Simulation summary

- H-covered Si(110), reaction H* + H* → H2(g) (recombinative desorption) at two bonded surface atoms (Ge-H and Ge-H), 1.25 nm² cell: r²SCAN+rVV10 (remark: other bonds change too; the surface rearranged as it relaxed) transition-state interatomic distance of the H–H bond made in the reaction 1.14 Å, TS bond length of the shorter of the two Ge–H bonds that are cleaved 1.69 Å, R(Ge-H) in the transition-state geometry, longer of the two bonds broken 2.03 Å, ν_i(TS), lower bound 1225 1/cm